DFT results

HSE06 ΔSCF on r2SCAN geometries gives an O atom (neighbours Zn at 1.87 Å (which has 3 O), In at 2.09 Å (5 O), In at 2.10 Å (5 O)) in amorphous InGaZnO4 of low density (4.75 g/cm³) (defect-free, quenched sample 4) (remark: not checked against measurements; a learned potential made the glass) a core-level O 1s binding-energy shift (relative to its element's mean in the defect-free film) of -0.09 eV.